Compound; Space group; Case; Functional; Remark; Theoretical band gap [eV]; experiment
HfSnTaSe6; R3; -; r2SCAN+D3(BJ); -; 0.00; -
MgZn3SSe3; P3m1; -; LDA; -; 1.36; -
Al₂NP; No. 26; (110) surface plane, t_film = 15.1 Å; HSE06; -; 2.21; -
ScGe (scandium monogermanide); No. 141; (101) surface plane, t_film = 7.6 Å; HSE06; -; 0.00; -
Sr₂OsRhO₆; No. 148; -; HSE06; -; 1.42; -
CaCu₃Si₂Ge₂O₁₂; No. 12; -; GAM; -; 0.72; -
Zr₂NiAsP; No. 194; (112̄0) surface plane, t_film = 7.6 Å; HSE06; -; 0.00; -
NiGaSnSiO₆; No. 146; -; HSE06; -; 0.00; -
scheelite-type CsTcO4; I41/a; -; HSE06; -; 5.31; -
TaSi2C3; Cmc21; -; HSE06; -; 0.00; -
WMo₆; No. 139; (101) surface plane, t_film = 9.3 Å; r2SCAN; -; 0.00; -
Zr₂NbAu; No. 123; (110) surface plane, t_film = 4.8 Å; r2SCAN+SOC; -; 0.00; -
HfFe₄Ge₆; No. 121; (001) surface plane, t_film = 13.0 Å; r2SCAN; -; 0.00; -
RbLiMoO₄ (rubidium lithium molybdate); No. 173; -; rSCAN; -; 5.13; -
Cs₂ZrCl₄Br₂; No. 12; (110) surface plane, t_film = 12.7 Å; HSEsol; -; 4.49; -
Ta₂AlC MAX phase; -; (101̄0) surface plane, t_film = 13.3 Å; HSE06; -; 0.00; bulk Ta2AlC (211 MAX phase, P63/mmc): band gap = 0 eV (a metal, no gap)
Sc3Ru3BP2; P-62m; (10-10) surface, 16.9 Å film; HSE06; -; 0.00; -
Nb2IrSi2; P4/mbm; -; HSE06; -; 0.00; -
Mn₂GeSe₄; No. 121; (101) surface plane, t_film = 15.2 Å; HSE06; not the ground state; 1.76; -
WNi₃Ga₂; No. 123; -; r2SCAN; -; 0.00; -
In₄GaAs₂Sb₃; No. 44; (100) surface plane, t_film = 8.9 Å; mTASK; -; 1.32; -
CaScTaIr₂; -; thin film exposing the (100) face, roughly 9 Å in thickness, outermost Ir sites occupied by Cu; HSE06; -; 0.00; -
Cs₅CuBi₂; No. 166; (112̄0) surface plane, t_film = 12.9 Å; HISS+SOC; -; 0.32; -
Sr2Pd; Pnma; (001) surface, 19.3 Å film; optPBE-vdW; -; 0.00; -